## monoclinic scandium indium sulfide ScInS₃ in P2₁/m, 2D sheet, 2L
r2SCAN+D3(BJ) results
cleavage energy: 0.31 J/m²

## Sb6STe8 in Cm, sheet, 2 layers
HSE06+D3 results
cleavage energy: 0.26 J/m²

## monoclinic PbGe₂Br₆ in C2/m, 2D sheet, 3L
r2SCAN+rVV10 results
cleavage energy: 0.20 J/m²

## CrAlSe3 in Cmc21, sheet, 1 layer
r2SCAN+rVV10 results
cleavage energy: 0.29 J/m²